formula, symmetry, functional, formation energy per atom [eV/atom]
Ba3Ga3Si2, Cmcm, DFT-r2SCAN, -0.5
NaLi2VBr6, R3, r2SCAN+U+rVV10, -1.4
MgZn2O3, Immm, DFT-r2SCAN, -2.0
TlAgPbCl4, P21/m, r2SCAN+rVV10, -1.1
YMg2Ti3S8, "R-3m, #166", DFT-r2SCAN, -1.7
Rb2Y2PtO6, "C2/m, #12", DFT-r2SCAN, -2.3
C4H8AgNO2S, "P212121, #19", r2SCAN+rVV10, -0.3
Sb2Se, "C2/m, #12", r2SCAN+rVV10, -0.1
SrPd3P, "P4/nmm, #129", DFT-r2SCAN, -0.8
YMg9Cu2, I41/amd, DFT-r2SCAN, 0.0
Sc2FeInC, "P4/mmm, #123", DFT-r2SCAN, -0.5
KLaPuCl6, "P-31c, #163", r2SCAN+U, -2.5